Relaxed structures from a DFT study of a Ga vacancy near the interface of SiO2 on the polar faces of Al0.25Ga0.75N

They can include metastable forms and reference structures, such as a clean host or a free molecule. Learned potentials proposed many of the starting structures, and made any amorphous part.

A periodic cell (Al20Ga58H6N75O73Si33, charge +2, net moment 1 μB), relaxed in r2SCAN:
265
Lattice="11.4786 0 0 -0.4415 11.4701 0 0.8757 -0.6175 24.9292" pbc="T T T"
N 8.489 7.134 0.485
N 2.293 8.799 0.466
N 4.62 11.032 0.601
N 9.403 4.115 0.701
N 3.293 5.67 0.717
N 0.155 6.401 0.709
N 5.418 7.892 0.683
N 6.233 4.853 0.751
N 1.879 0.356 0.91
N 7.23 1.87 0.882
N 1.033 3.337 0.889
N 10.751 9.517 0.87
N 7.785 10.288 0.865
N 10.385 1.089 0.982
N 4.13 2.64 0.988
Ga 8.024 5.366 1.238
Ga 1.92 6.985 1.246
Ga 10.283 7.665 1.214
Ga 4.097 9.263 1.197
Ga 6.791 0.05 1.34
Ga 3.736 0.795 1.335
Ga 11.155 4.656 1.337
Ga 7.214 8.474 1.288
Al 1.041 10.009 1.298
Ga 9.018 2.354 1.414
Ga 2.788 3.936 1.424
Al 5.016 6.137 1.366
Al 9.487 10.808 1.449
Al 0.606 1.6 1.508
Ga 5.911 3.133 1.5
N 8.033 5.411 3.241
N 1.973 6.973 3.24
N 10.264 7.677 3.217
N 7.158 8.454 3.248
N 4.111 9.206 3.207
N 6.773 0.066 3.305
N 11.178 4.649 3.297
N 5.005 6.191 3.276
N 1.06 9.917 3.277
N 9.447 10.751 3.345
N 3.69 0.805 3.357
N 0.657 1.575 3.403
N 8.985 2.369 3.371
N 5.904 3.172 3.422
N 2.808 3.965 3.37
Ga 0.171 6.452 3.847
Al 5.424 7.962 3.845
Ga 1.936 0.218 3.928
Ga 10.326 1.088 3.936
Ga 4.116 2.627 3.939
Ga 9.394 4.183 3.917
Al 6.317 4.95 3.908
Al 3.265 5.721 3.895
Ga 8.497 7.183 3.876
Al 2.399 8.71 3.858
Ga 10.736 9.431 3.922
Ga 7.644 10.239 3.9
Ga 4.582 10.989 3.909
Ga 7.212 1.849 3.962
Ga 1.041 3.405 3.952
N 2.593 8.603 5.741
N 6.335 4.972 5.811
N 3.236 5.738 5.806
N 0.174 6.498 5.834
N 8.532 7.238 5.836
N 5.447 8.017 5.766
N 10.351 1.045 5.884
N 7.206 1.837 5.907
N 4.112 2.647 5.889
N 1 3.437 5.895
N 9.455 4.195 5.872
N 7.63 10.295 5.87
N 4.628 11.019 5.892
N 1.925 0.168 6.063
Al 11.177 4.728 6.442
Al 1.925 6.968 6.399
Ga 10.304 7.877 6.353
Al 4.213 9.264 6.442
Ga 9.465 10.681 6.396
Al 6.803 0.092 6.484
Ga 3.835 0.878 6.54
Ga 0.562 1.674 6.548
Ga 8.991 2.381 6.454
Ga 5.923 3.199 6.483
Ga 2.789 3.963 6.467
Ga 8.097 5.459 6.502
Ga 5.018 6.247 6.487
Ga 7.193 8.491 6.482
N 1.354 10.458 6.728
N 1.348 10.4 8.021
N 11.192 4.718 8.328
N 1.925 7.002 8.294
N 10.299 7.829 8.339
N 9.477 10.789 8.349
N 6.788 0.14 8.383
N 9 2.403 8.373
N 5.899 3.27 8.439
N 2.824 3.965 8.402
N 4.215 9.281 8.352
N 3.754 0.97 8.458
N 0.654 1.652 8.457
N 8.056 5.469 8.458
N 5.074 6.28 8.487
N 7.15 8.509 8.455
Ga 2.426 8.778 8.81
Ga 0.12 6.509 8.916
Ga 10.316 1.131 8.995
Ga 7.228 1.948 9.035
Al 4.164 2.764 8.97
Ga 9.433 4.191 9.017
Ga 3.294 5.731 9.035
Ga 7.655 10.31 9.002
Al 2.039 0.577 9.082
Ga 1.041 3.479 9.065
Al 6.34 4.99 9.133
Ga 8.509 7.251 9.085
Ga 4.601 11.082 9.061
Al 5.441 8.033 9.15
Ga 10.561 9.496 9.183
N 2.344 8.789 10.732
N 4.101 2.799 10.797
N 0.152 6.552 10.841
N 10.31 1.151 10.884
N 9.449 4.141 10.923
N 7.723 10.33 10.913
N 2.021 0.454 10.988
N 7.267 1.961 10.983
N 1.004 3.363 11
N 3.2 5.799 11.01
N 8.558 7.288 11.025
N 4.549 11.073 11.029
N 6.329 4.982 11.09
Al 1.874 7.039 11.142
N 5.345 8.12 11.13
N 10.851 9.636 11.075
Ga 6.818 0.155 11.533
Ga 11.204 4.727 11.529
Ga 3.858 1.078 11.572
Al 0.558 1.588 11.572
Al 9.035 2.413 11.568
Ga 5.84 3.137 11.6
Al 3.942 9.378 11.62
Ga 1.21 10.122 11.593
Ga 9.433 10.893 11.62
Ga 2.758 3.966 11.676
Ga 8.172 5.445 11.658
Ga 7.226 8.579 11.678
Ga 4.982 6.258 11.813
Ga 10.337 7.755 11.768
O 5.054 1.97 13.024
O 2.625 9.733 13.054
O 11.727 0.93 13.164
O 9.345 2.149 13.247
H 2.818 3.868 13.19
O 11.401 5.232 13.247
O 6.973 -0.022 13.295
H 10.538 7.958 13.27
O 8.716 5.293 13.359
O 7.53 8.938 13.441
O 4.995 6.033 13.622
O 9.099 11.049 13.721
Si 10.321 1.098 13.973
Si 7.492 10.422 14.055
Si 10.098 5.274 14.192
Si 5.196 2.288 14.648
O 3.293 7.718 14.551
O 6.382 3.423 14.724
Si 2.984 9.289 14.661
O 4.352 10.109 14.843
Si 4.14 6.377 14.956
O 3.722 2.743 15.122
O 10.173 4.01 15.183
O 2.996 5.255 15.247
O 10.1 6.58 15.173
O 10.651 1.472 15.497
O 5.609 1.036 15.564
O 6.882 10.47 15.559
O 1.155 3.263 15.674
Si 2.689 3.771 15.83
O 1.881 9.535 15.806
Si 5.334 10.928 15.849
O 7.752 5.607 15.851
Si 11.073 2.979 16.014
Si 7.114 4.097 16.03
O 5.033 6.629 16.319
Si 8.937 6.685 16.281
O 8.626 8.281 16.503
O 10.926 9.644 16.634
O 8.126 3.031 16.702
O 5.899 4.3 17.086
Si 0.967 9.379 17.166
Si 9.476 9.395 17.341
O 4.816 10.561 17.323
O 2.976 3.778 17.395
O 10.603 3.09 17.566
Si 5.57 5.788 17.644
O 8.63 10.758 17.597
O 9.451 6.184 17.732
O 1.078 7.916 17.9
Si 9.042 2.98 18.055
O 1.437 10.518 18.242
O 6.904 6.295 18.461
O 4.375 5.645 18.709
O 8.85 1.596 18.841
Si 3.128 4.605 18.756
O 9.869 8.909 18.84
Si 8.465 0.039 18.926
Si 8.407 5.787 18.911
Si 4.91 10.999 18.887
O 8.542 4.173 19.046
O 1.817 5.526 18.985
O 6.89 -0.104 19.103
O 4.489 0.887 19.125
Si 1.372 7.055 19.273
Si 1.68 -0.38 19.765
O 3.408 3.429 19.818
O 4.439 9.717 19.782
O 2.091 1.173 19.957
O 2.588 7.807 20.025
Si 3.575 1.846 20.083
Si 9.938 9.84 20.178
O 8.647 10.793 20.243
O 11.186 10.856 20.189
O 8.88 6.497 20.278
O 11.557 6.893 20.259
Si 3.26 9.102 20.716
O 2.144 10.27 20.826
Si 10.166 7.124 21.041
O 10.009 8.716 21.323
O 4.302 1.863 21.529
O 5.789 -0.274 22.076
O 3.634 8.655 22.247
O 10.098 6.438 22.549
Si 5.229 1.128 22.601
O 5.355 4.161 23.217
O 6.141 8.611 23.171
O 11.475 4.232 23.294
O 2.748 4.656 23.349
O 1.551 7.275 23.256
O 6.421 1.897 23.404
O 10.189 1.862 23.424
O 8.779 4.065 23.4
O 7.394 6.219 23.39
O 4.667 6.579 23.544
Si 2.693 8.348 23.547
Ga 6.022 10.353 23.507
O 1.558 0.856 23.553
O 8.726 8.296 23.59
O 7.768 10.879 23.595
Ga 7.014 3.675 23.718
Ga 1.185 5.531 23.664
Si 8.953 6.706 23.663
O 1.981 9.822 23.709
O 10.353 10.308 23.666
O 4.137 0.592 23.765
Si 10.206 3.416 23.806
Si 4.202 5.037 23.834
Si 6.144 7.2 23.828
Ga 11.293 0.554 23.906
Si 8.87 9.822 24.014
Si 2.719 -0.101 24.064
H 8.075 1.23 24.784
H 1.928 2.675 24.792
H 11.579 9.008 24.777
H 5.107 2.043 24.901

A periodic cell (Al20Ga58H6N75O73Si33, charge +2, net moment 1 μB), relaxed in r2SCAN:
265
Lattice="11.4786 0 0 -0.4415 11.4701 0 0.8757 -0.6175 24.9292" pbc="T T T"
N 2.333 8.775 0.398
N 8.493 7.152 0.48
N 4.622 11.04 0.576
N 9.4 4.142 0.675
N 6.238 4.872 0.74
N 3.301 5.686 0.704
N 0.158 6.424 0.689
N 5.426 7.903 0.667
N 1.031 3.376 0.842
N 10.738 9.535 0.811
N 7.781 10.305 0.844
N 1.878 0.413 0.858
N 10.368 1.122 0.922
N 7.214 1.885 0.856
N 4.13 2.668 0.955
Al 1.071 10.024 1.112
Ga 8.025 5.387 1.23
Ga 1.929 6.999 1.238
Ga 10.29 7.684 1.187
Ga 4.104 9.268 1.188
Ga 6.789 0.065 1.326
Ga 3.747 0.82 1.272
Ga 11.15 4.68 1.316
Ga 7.215 8.491 1.279
Al 0.585 1.642 1.434
Ga 8.999 2.382 1.372
Ga 2.786 3.956 1.407
Al 5.018 6.154 1.361
Al 9.483 10.844 1.401
Ga 5.907 3.154 1.486
N 1.166 9.898 3.029
N 8.035 5.45 3.236
N 1.98 6.971 3.224
N 10.298 7.72 3.227
N 7.172 8.474 3.245
N 4.135 9.208 3.189
N 6.784 0.077 3.297
N 3.704 0.816 3.313
N 0.621 1.605 3.326
N 8.949 2.414 3.326
N 11.171 4.664 3.28
N 5.005 6.208 3.271
N 9.47 10.786 3.307
N 5.892 3.193 3.409
N 2.804 3.971 3.353
Ga 1.927 0.203 3.681
Ga 10.883 9.505 3.67
Ga 0.191 6.458 3.83
Ga 10.284 1.149 3.901
Ga 4.105 2.633 3.916
Ga 1.037 3.408 3.924
Ga 9.384 4.212 3.905
Al 6.312 4.971 3.897
Al 3.265 5.729 3.901
Ga 8.521 7.222 3.86
Al 5.433 7.975 3.858
Al 2.418 8.715 3.876
Ga 7.676 10.256 3.884
Ga 4.585 10.983 3.879
Ga 7.195 1.868 3.952
N 11.187 10.431 5.53
N 0.571 11.323 5.533
N 2.518 8.638 5.729
N 6.314 4.982 5.804
N 3.23 5.709 5.809
N 0.204 6.429 5.828
N 8.537 7.273 5.832
N 5.462 8.029 5.779
N 10.182 1.242 5.851
N 7.145 1.849 5.901
N 4.083 2.628 5.871
N 0.993 3.387 5.869
N 9.427 4.259 5.866
N 7.677 10.309 5.861
N 4.634 10.986 5.869
Al 11.189 4.654 6.447
Al 1.964 7.02 6.396
Al 4.113 9.22 6.432
Al 6.814 0.08 6.483
Ga 0.454 1.644 6.512
Ga 8.893 2.482 6.476
Ga 5.893 3.22 6.489
Ga 2.764 3.951 6.472
Ga 8.044 5.464 6.518
Ga 4.993 6.262 6.496
Ga 7.183 8.522 6.512
Ga 9.392 10.94 6.485
Ga 4.032 0.896 6.59
Ga 10.257 7.424 6.559
N 11.183 4.682 8.329
N 1.936 6.963 8.306
N 6.761 0.117 8.378
N 3.68 0.896 8.437
N 0.645 1.583 8.416
N 8.963 2.408 8.391
N 5.858 3.242 8.439
N 2.803 3.925 8.401
N 10.292 7.786 8.403
N 4.19 9.239 8.361
N 9.444 10.789 8.385
N 8.034 5.464 8.467
N 5.06 6.256 8.496
N 7.143 8.497 8.47
N 1.074 10.117 8.68
Ga 2.399 8.749 8.896
Ga 10.292 1.128 9.02
Al 4.117 2.717 8.979
Ga 9.415 4.186 9.039
Ga 3.273 5.702 9.044
Ga 0.163 6.465 8.969
Ga 7.658 10.293 9.029
Al 1.968 0.426 9.108
Ga 7.198 1.923 9.05
Ga 1.03 3.413 9.057
Al 6.315 4.968 9.148
Ga 8.497 7.253 9.135
Ga 10.762 9.561 9.105
Ga 4.577 11.016 9.075
Al 5.423 8.014 9.161
N 4.091 2.743 10.797
N 10.305 1.133 10.903
N 9.436 4.12 10.939
N 0.16 6.508 10.876
N 2.373 8.695 10.856
N 7.707 10.308 10.933
N 2.014 0.433 11.039
N 7.253 1.932 10.991
N 0.988 3.325 10.99
N 3.202 5.733 11.025
N 4.537 11.04 11.036
N 6.32 4.947 11.1
N 8.546 7.26 11.057
N 5.35 8.092 11.148
N 10.829 9.597 11.099
Al 1.882 6.97 11.236
Ga 6.803 0.127 11.545
Ga 11.195 4.689 11.544
Ga 3.833 1.032 11.595
Al 0.554 1.562 11.602
Al 9.02 2.388 11.583
Ga 5.823 3.103 11.607
Ga 1.202 10.073 11.6
Ga 9.435 10.851 11.611
Ga 2.748 3.909 11.673
Ga 8.161 5.421 11.681
Ga 7.218 8.556 11.704
Al 3.948 9.347 11.679
Ga 4.976 6.228 11.818
Ga 10.336 7.752 11.765
O 5.05 1.959 13.036
O 2.655 9.783 13.102
O 11.709 0.954 13.202
H 2.784 3.776 13.187
O 6.951 -0.057 13.307
O 9.31 2.138 13.267
O 11.403 5.179 13.267
H 10.552 7.89 13.277
O 8.711 5.267 13.379
O 7.536 8.92 13.464
O 4.983 6.023 13.631
O 9.09 11.042 13.735
Si 10.296 1.094 13.992
Si 7.498 10.409 14.065
Si 10.096 5.253 14.206
O 3.261 7.705 14.548
Si 5.193 2.277 14.659
O 6.379 3.413 14.742
Si 2.996 9.288 14.68
O 4.397 10.046 14.881
Si 4.12 6.369 14.956
O 3.72 2.732 15.136
O 10.163 4.002 15.213
O 2.977 5.242 15.238
O 10.101 6.569 15.178
O 10.619 1.464 15.522
O 5.602 1.018 15.564
O 6.911 10.476 15.577
O 1.148 3.241 15.69
Si 2.679 3.76 15.832
O 1.899 9.548 15.83
O 7.748 5.608 15.865
Si 5.358 10.915 15.858
Si 11.063 2.965 16.034
Si 7.111 4.096 16.044
O 5.013 6.625 16.321
Si 8.939 6.685 16.287
O 8.637 8.284 16.51
O 10.928 9.665 16.64
O 8.119 3.032 16.726
O 5.894 4.303 17.098
Si 0.968 9.394 17.174
Si 9.479 9.405 17.348
O 4.843 10.563 17.335
O 2.974 3.787 17.395
O 10.602 3.088 17.589
Si 5.563 5.794 17.646
O 8.625 10.761 17.618
O 9.448 6.187 17.741
O 1.068 7.926 17.898
Si 9.04 2.985 18.076
O 1.434 10.525 18.261
O 6.898 6.303 18.465
O 4.37 5.656 18.715
Si 3.122 4.618 18.753
O 9.881 8.921 18.847
Si 5.356 -0.45 18.888
Si 8.464 0.048 18.945
O 8.854 1.603 18.867
Si 8.4 5.794 18.917
O 1.811 5.538 18.979
O 6.889 -0.078 19.131
O 4.481 0.904 19.106
O 8.538 4.181 19.063
Si 1.365 7.065 19.267
Si 1.677 -0.366 19.779
O 3.395 3.445 19.819
O 4.434 9.737 19.775
O 2.094 1.185 19.972
O 2.581 7.822 20.016
Si 3.578 1.863 20.072
Si 9.941 9.85 20.185
O 11.183 10.875 20.208
O 8.874 6.51 20.284
O 11.555 6.897 20.257
O 8.645 10.794 20.26
Si 3.257 9.117 20.7
O 2.141 10.281 20.843
Si 10.167 7.133 21.037
O 10.017 8.723 21.328
O 4.334 1.889 21.503
O 5.804 -0.262 22.051
O 3.656 8.672 22.224
O 10.108 6.448 22.548
Si 5.257 1.147 22.571
O 5.354 4.152 23.216
O 1.571 7.281 23.211
O 6.148 8.617 23.152
O 11.488 4.244 23.272
O 2.753 4.661 23.345
O 6.449 1.909 23.379
O 10.182 1.89 23.386
O 8.785 4.098 23.38
O 7.399 6.225 23.378
O 1.55 0.841 23.472
O 4.681 6.577 23.51
Si 2.734 8.328 23.517
Ga 6.023 10.358 23.483
O 8.207 -0.579 23.57
Ga 1.193 5.547 23.641
O 8.725 8.301 23.582
O 10.344 10.32 23.638
O 4.147 0.613 23.723
Ga 7.024 3.694 23.701
Si 8.956 6.712 23.654
Ga 11.281 0.572 23.847
Si 10.21 3.441 23.779
Si 4.209 5.043 23.824
Si 6.151 7.208 23.812
O 2.019 9.809 23.753
Si 2.727 -0.076 24.013
Si 8.863 9.831 23.991
H 1.938 2.751 24.744
H 11.507 9.01 24.72
H 8.04 1.241 24.759
H 5.109 2.09 24.869

A periodic cell (Al20Ga58H6N75O73Si33, charge +3), relaxed in r2SCAN:
265
Lattice="11.4786 0 0 -0.4415 11.4701 0 0.8757 -0.6175 24.9292" pbc="T T T"
N 2.318 8.756 0.433
N 8.468 7.114 0.461
N 4.598 11.02 0.589
N 9.391 4.11 0.68
N 6.221 4.835 0.739
N 3.289 5.652 0.696
N 0.159 6.373 0.671
N 5.407 7.869 0.667
N 1.873 0.383 0.876
N 7.212 1.854 0.87
N 1.03 3.328 0.862
N 10.741 9.491 0.901
N 7.739 10.269 0.858
N 10.376 1.113 0.962
N 4.119 2.623 0.97
Ga 10.262 7.594 1.13
Al 1.087 10.02 1.149
Ga 8.006 5.347 1.22
Ga 1.922 6.966 1.23
Ga 4.098 9.244 1.196
Ga 6.756 0.041 1.337
Ga 3.723 0.786 1.331
Ga 11.149 4.633 1.306
Ga 7.191 8.451 1.271
Al 9.443 10.839 1.347
Ga 8.992 2.358 1.393
Ga 2.786 3.922 1.407
Al 5.004 6.12 1.355
Al 0.6 1.601 1.487
Ga 5.892 3.119 1.49
N 8.021 5.404 3.231
N 1.964 6.953 3.221
N 10.26 7.631 3.179
N 7.154 8.441 3.24
N 4.11 9.189 3.197
N 1.113 9.913 3.164
N 6.757 0.054 3.303
N 11.168 4.625 3.273
N 4.996 6.18 3.266
N 9.44 10.747 3.309
N 3.664 0.786 3.357
N 0.641 1.561 3.383
N 8.96 2.365 3.353
N 5.883 3.158 3.416
N 2.801 3.948 3.354
Ga 10.785 9.427 3.378
Ga 0.184 6.418 3.811
Ga 8.486 7.176 3.848
Al 5.412 7.949 3.848
Ga 1.908 0.195 3.911
Ga 10.312 1.096 3.893
Ga 4.096 2.604 3.948
Ga 1.041 3.388 3.93
Ga 9.383 4.178 3.896
Al 6.298 4.936 3.897
Al 3.257 5.704 3.891
Al 2.402 8.687 3.894
Ga 7.633 10.227 3.867
Ga 4.556 10.968 3.908
Ga 7.189 1.84 3.955
N 2.517 8.625 5.737
N 10.313 1.133 5.847
N 6.31 4.955 5.802
N 3.231 5.704 5.8
N 0.197 6.423 5.806
N 8.525 7.254 5.818
N 5.454 8.013 5.768
N 7.599 10.302 5.849
N 7.18 1.829 5.902
N 4.079 2.595 5.897
N 1.006 3.401 5.875
N 9.444 4.225 5.859
N 4.579 10.996 5.884
N 1.863 0.086 6.105
Al 11.196 4.657 6.443
Al 1.96 7 6.371
Al 4.127 9.224 6.404
Al 6.715 0.096 6.487
Ga 8.934 2.451 6.455
Ga 5.874 3.176 6.488
Ga 2.793 3.946 6.471
Ga 8.041 5.433 6.508
Ga 4.996 6.245 6.485
Ga 10.251 7.423 6.522
Ga 7.165 8.498 6.506
Ga 9.177 11.023 6.548
Ga 3.743 0.813 6.562
Ga 0.541 1.677 6.553
N 0.895 10.484 6.755
N 1.073 10.37 8.097
N 11.188 4.711 8.323
N 1.921 6.997 8.277
N 4.191 9.281 8.336
N 6.774 0.133 8.38
N 8.983 2.415 8.368
N 5.885 3.267 8.439
N 2.815 3.958 8.404
N 10.305 7.823 8.361
N 9.439 10.813 8.379
N 3.732 0.955 8.477
N 0.647 1.647 8.45
N 8.049 5.485 8.454
N 5.064 6.278 8.484
N 7.141 8.513 8.46
Ga 2.433 8.756 8.823
Ga 10.309 1.169 9.031
Ga 7.209 1.945 9.047
Al 4.149 2.748 8.981
Ga 9.423 4.202 9.031
Ga 3.285 5.726 9.042
Ga 0.153 6.491 8.953
Ga 10.772 9.586 9.029
Ga 7.636 10.303 9.046
Al 2.026 0.54 9.093
Ga 1.044 3.47 9.08
Al 6.327 4.99 9.142
Ga 8.499 7.273 9.122
Ga 4.582 11.075 9.071
Al 5.42 8.033 9.154
N 2.339 8.782 10.739
N 4.094 2.801 10.804
N 10.304 1.16 10.9
N 9.442 4.144 10.928
N 0.157 6.547 10.854
N 7.711 10.332 10.936
N 2.014 0.456 10.997
N 7.26 1.963 10.988
N 0.995 3.362 11.006
N 3.194 5.796 11.014
N 8.551 7.293 11.04
N 10.862 9.646 10.992
N 4.544 11.073 11.036
N 6.326 4.984 11.091
N 5.337 8.123 11.129
Al 1.874 7.038 11.189
Ga 11.196 4.724 11.548
Ga 6.808 0.16 11.554
Ga 3.851 1.079 11.583
Al 0.557 1.587 11.592
Al 9.024 2.417 11.589
Ga 5.831 3.14 11.614
Al 3.935 9.383 11.636
Ga 1.199 10.123 11.6
Ga 9.446 10.876 11.593
Ga 2.754 3.963 11.687
Ga 8.166 5.449 11.674
Ga 10.343 7.797 11.731
Ga 7.212 8.58 11.701
Ga 4.977 6.259 11.818
O 5.051 1.973 13.027
O 2.612 9.741 13.053
O 11.722 0.916 13.172
H 2.801 3.866 13.2
H 10.562 8.011 13.233
O 6.972 -0.017 13.311
O 9.344 2.147 13.26
O 11.402 5.244 13.256
O 8.716 5.279 13.365
O 7.517 8.935 13.457
O 4.988 6.037 13.622
O 9.097 11.04 13.722
Si 10.315 1.087 13.983
Si 7.493 10.422 14.067
Si 10.097 5.281 14.203
O 3.278 7.723 14.534
Si 5.192 2.296 14.654
O 6.378 3.431 14.72
Si 2.979 9.296 14.663
O 4.353 10.11 14.827
Si 4.127 6.385 14.954
O 3.717 2.752 15.121
O 10.174 4.019 15.192
O 2.984 5.261 15.24
O 10.09 6.599 15.165
O 10.646 1.473 15.504
O 5.604 1.041 15.563
O 6.879 10.473 15.569
O 1.15 3.261 15.675
Si 2.681 3.778 15.83
O 7.744 5.625 15.845
O 1.887 9.55 15.815
Si 5.329 10.932 15.842
Si 11.068 2.98 16.021
Si 7.108 4.113 16.027
O 5.018 6.646 16.314
Si 8.929 6.703 16.277
O 8.625 8.3 16.502
O 10.927 9.659 16.634
O 8.119 3.051 16.703
O 5.887 4.318 17.077
Si 0.965 9.391 17.171
Si 9.477 9.412 17.34
O 4.796 10.563 17.311
O 2.968 3.793 17.393
O 10.596 3.093 17.572
Si 5.56 5.804 17.638
O 8.634 10.776 17.598
O 9.443 6.199 17.728
O 1.077 7.924 17.894
Si 9.032 2.994 18.058
O 1.428 10.52 18.261
O 6.894 6.311 18.454
O 4.365 5.664 18.706
O 8.829 1.612 18.846
Si 3.121 4.621 18.753
O 9.873 8.927 18.842
Si 5.339 -0.457 18.868
Si 8.455 0.054 18.921
Si 8.396 5.803 18.903
O 8.537 4.191 19.049
O 1.809 5.538 18.993
O 6.88 -0.103 19.087
O 4.482 0.905 19.104
Si 1.364 7.067 19.268
Si 1.669 -0.364 19.777
O 3.403 3.446 19.816
O 4.418 9.738 19.771
O 2.088 1.187 19.962
O 2.572 7.823 20.032
Si 3.573 1.862 20.066
Si 9.928 9.859 20.178
O 8.635 10.808 20.242
O 11.176 10.877 20.212
O 8.864 6.522 20.271
O 11.547 6.913 20.255
Si 3.245 9.123 20.704
O 2.13 10.288 20.851
Si 10.155 7.144 21.026
O 9.997 8.736 21.331
O 4.313 1.876 21.508
O 5.802 -0.273 22.044
O 3.634 8.684 22.241
O 10.093 6.436 22.532
Si 5.233 1.126 22.568
O 5.359 4.157 23.194
O 1.566 7.248 23.233
O 6.127 8.605 23.175
O 11.47 4.209 23.271
O 2.748 4.616 23.329
O 6.415 1.886 23.399
O 10.159 1.851 23.405
O 8.771 4.075 23.389
O 7.37 6.204 23.366
O 1.538 0.809 23.487
O 4.643 6.569 23.519
Si 2.72 8.306 23.528
Ga 6.008 10.35 23.481
Ga 1.192 5.501 23.616
Si 8.931 6.679 23.629
O 8.709 8.273 23.583
O 7.762 10.868 23.564
O 4.13 0.569 23.719
Ga 7.008 3.661 23.697
Si 10.194 3.408 23.78
Si 4.197 5.018 23.811
Si 6.124 7.186 23.81
O 1.979 9.771 23.796
O 10.345 10.281 23.781
Ga 11.278 0.555 23.874
Si 2.715 -0.109 24.027
Si 8.832 9.796 24.007
H 8.048 1.214 24.772
H 1.935 2.673 24.764
H 11.541 8.993 24.806
H 5.103 2.018 24.882
